First-principles data

AsCl3 [Pnma]
functional: r2SCAN+D4
strongest infrared line: 340 cm⁻¹
strength of the strongest infrared line: 209 km/mol per formula unit
strength per volume of all the infrared lines: 4.61 km/mol per Å³
highest vibration at Γ, without the longitudinal shift: 404 cm⁻¹